DFT results

formula  space group  system  experiment  functional  ΔE_f [eV per atom]
CoScZrO5  P4mm  -  -  r2SCAN+U  -2.85
ScWCu2C  I4/mmm  -  -  r2SCAN meta-GGA  -0.06
ZrMo2O6  P2_1/c  -  -  r2SCAN+rVV10  -2.68
Be3N2  Pmma  -  Be3N2 (Ia-3): formation enthalpy -134.5 kcal/mol (298 K)  r2SCAN meta-GGA  -1.15
YMoSe3  C2/m  -  -  r2SCAN+rVV10  -1.26
Sc3GaO4  P3  -  -  r2SCAN meta-GGA  -3.10
MgC2  P42/mnm  -  formation enthalpy 21 kcal/mol (298 K)  r2SCAN+rVV10  0.31
V2Cr4Ga3N3  Cmcm  -  -  r2SCAN meta-GGA  -0.61
Ti5Cu  Fd-3m  -  -  DFT-LDA  0.09
TiWS4  Cm  -  -  r2SCAN+rVV10  -1.16
Mn8Co16Si7As  Fm-3m  -  -  r2SCAN meta-GGA  -0.46
ScWGe2  Pnma  -  -  r2SCAN meta-GGA  -0.40
TiN  -  spin-unpolarized  TiN (osbornite, Fm-3m): formation enthalpy -337.6 kJ/mol (298 K)  r2SCAN meta-GGA  -1.94
Na2Ti3N4  P-3m1  -  -  r2SCAN meta-GGA  -1.39
Lu6CdSnO12  R3  -  -  r2SCAN meta-GGA  -3.26
CoNbF6  R-3  -  -  r2SCAN+U+rVV10  -2.90